| formula | case | theory | remark | electronic reaction energy [eV] | reaction free energy with each gas at 1 bar (200 °C) [eV] | reaction free energy with each gas at 1 bar (300 °C) [eV] | reaction free energy with each gas at 1 bar (400 °C) [eV] |
|---|---|---|---|---|---|---|---|
| the reaction Nb(CH3)3Cl2(g) + 3 SiH3CH3(g) → NbSi2(s) + SiCl2(g) + 3/2 H2(g) + 6 CH4(g) | - | r2SCAN+rVV10//rev-vdW-DF2 | this method missed its lab check, putting depositions too far uphill | -3.87 | -5.77 | -6.22 | -6.65 |
| reaction Sc(N(CH3)2)3(g) + 3 [Al(CH3)2Cl]2(g) + 3 H2(g) → Al3Sc(s) + 3 Al(CH3)Cl2(g) + 3 HCN(g) + 12 CH4(g) | - | optB88-vdW//rev-vdW-DF2 | this method missed its lab check, putting depositions too far uphill | 1.88 | -5.20 | -6.63 | -8.02 |
| reaction 4 MoOCl3(g) → Mo(s) + 3 MoCl4(g) + 2 O2(g) | - | RPBE//rev-vdW-DF2 | this method missed its lab check, putting depositions too far uphill | 9.95 | 9.63 | 9.58 | 9.52 |
| the reaction 3 Rh(CH2CHCH2)(CO)2(g) + 4 SiH3N(CH3)2(g) → Rh3Si4(s) + 3 CH3CHCH2(g) + 4 HN(CH3)2(g) + 6 CO(g) + 5/2 H2(g) | - | r2SCAN+rVV10//rev-vdW-DF2 | this method missed its lab check, putting depositions too far uphill | -2.77 | -7.84 | -8.90 | -9.95 |
| the reaction Ir(EtCp)(chd)(g) + 13 NH3(g) → Ir(s) + 13 HCN(g) + 43/2 H2(g) | chd: 1,3-cyclohexadiene | RPBE//rev-vdW-DF2 | this method missed its lab check, putting depositions too far uphill | 25.74 | 7.50 | 4.74 | 1.92 |
| reaction 13 NiSi(s) + Ni(CH2CHCH2)2(g) → 7 Ni2Si(s) + 6 SiC(s) + 5 H2(g) | - | rev-vdW-DF2 | this method missed its lab check, putting depositions too far uphill | -2.92 | -5.70 | -6.09 | -6.47 |
| reaction MoCl4(g) + 4 SiH4(g) → MoSi2(s) + 2 SiCl2(g) + 8 H2(g) | - | r2SCAN+rVV10//rev-vdW-DF2 | this method missed its lab check, putting depositions too far uphill | -0.84 | -3.75 | -4.30 | -4.85 |
| reaction Rh(hfac)(CO)2(g) → RhF3(s) + 4 C(s) + CHF3(g) + 2 CO2(g) | hfac: hexafluoroacetylacetonate | rev-vdW-DF2 | this method missed its lab check, putting depositions too far uphill | -2.44 | -3.49 | -3.69 | -3.89 |
| reaction 1/2 [RhCl(PF3)2]2(g) + 2 AlI3(g) → RhAl(s) + AlClI2(g) + 2 PF3(g) + 2 I2(g) | - | optB88-vdW//rev-vdW-DF2 | this method missed its lab check, putting depositions too far uphill | 1.75 | -0.13 | -0.48 | -0.83 |
| reaction Ru(CH2CHCH2)2(cod)(g) + 3/2 (CH3)3CNH2(g) → Ru(s) + 37/6 CH3CHCH2(g) + 3/2 HCN(g) | cod: 1,5-cyclooctadiene | RPBE//rev-vdW-DF2 | this method missed its lab check, putting depositions too far uphill | 1.42 | -4.04 | -5.07 | -6.09 |
| reaction 2 Ru(Me-amd)2(CO)2(g) + 3 SiH2I2(g) → Ru2Si3(s) + 4 CH3NCCH2(g) + 4 HCN(g) + 4 CO(g) + 9 H2(g) + 3 I2(g) | Me-amd: N,N'-dimethylacetamidinate | rev-vdW-DF2 | this method missed its lab check, putting depositions too far uphill | 18.43 | 3.69 | 1.11 | -1.49 |
| the reaction Co(acac)2(g) + 2 SiH3N(CH3)2(g) → CoSi2(s) + 4 C2H2(g) + 2 HCN(g) + 4 CO(g) + 11 H2(g) | acac: acetylacetonate | RPBE//rev-vdW-DF2 | this method missed its lab check, putting depositions too far uphill | 16.85 | 2.41 | -0.06 | -2.55 |
| reaction Rh(C2H4)2(acac)(g) + 18 O3(g) → Rh(s) + 9 CO2(g) + 11/2 H2(g) + 18 O2(g) + 2 H2O(g) | acac: acetylacetonate | r2SCAN+rVV10//rev-vdW-DF2 | this method missed its lab check, putting depositions too far uphill | -67.42 | -78.14 | -80.23 | -82.29 |
| the reaction Ni(tmeda)Cl2(g) + 5/2 AlH(CH3)2(g) → NiAl(s) + 5/6 Al(CH3)3(g) + 2/3 AlCl3(g) + tmeda(g) + 5/2 CH4(g) | tmeda: tetramethylethylenediamine | r2SCAN+rVV10//rev-vdW-DF2 | this method missed its lab check, putting depositions too far uphill | -5.08 | -5.58 | -5.72 | -5.84 |
| reaction Ti(N(CH3)2)3Cp(g) + 1/2 [AlCl3]2(g) + 7/2 H2(g) → TiAl(s) + CpH(g) + 3 HN(CH3)2(g) + 3 HCl(g) | - | r2SCAN+rVV10//rev-vdW-DF2 | this method missed its lab check, putting depositions too far uphill | 5.36 | 3.90 | 3.54 | 3.19 |
| reaction 3 MoH2Cp2(g) + 4/3 SiH3Cl(g) → Mo3Si(s) + 1/3 SiCl4(g) + 6 CpH(g) + 2 H2(g) | - | RPBE//rev-vdW-DF2 | this method missed its lab check, putting depositions too far uphill | -1.61 | -4.42 | -5.04 | -5.64 |